First-principles data

Calculations on orthorhombic MnPd$_3$Ag$_4$ (space group No. 71) (no spin) with GGA-PBEsol yield a V/N of 15.1 A^3/atom.

Calculations on monoclinic NiPtIn$_3$ (space group No. 10) with r²SCAN yield a V/N of 19.1 A^3/atom.

Calculations on D022 vanadium trialuminide (+2% biaxial strain in the (110) plane) with GGA-PBEsol yield a V/N of 14.9 A^3/atom.

With GGA-PBEsol, we obtain for monoclinic RuMoTa4C2N4 (space group #8) ((001) biaxial strain, ε = +1.5%) a V/N of 11.4 A^3/atom.

Calculations on Cu2Ga2SeTe3 (space group Fmm2) with GGA-PBEsol (remark: doubtful: it relaxed to a cell whose proportions differ from the given one's by over 8%) yield a V/N of 25.5 A^3/atom.

Calculations on monoclinic Pt$_7$Ag$_4$ (space group No. 12) with SevenNet-l3i5 (machine-learned potential) yield a V/N of 16.4 A^3/atom.

With GGA-PBEsol, we obtain for triclinic V$_2$WSiGe$_5$ (space group No. 1) (-2.4% uniaxial strain along [010]) a V/N of 14.0 A^3/atom.

Calculations on rhombohedral Ti$_3$V$_3$MoMn (space group No. 148) with GGA-PBEsol yield a V/N of 14.2 A^3/atom.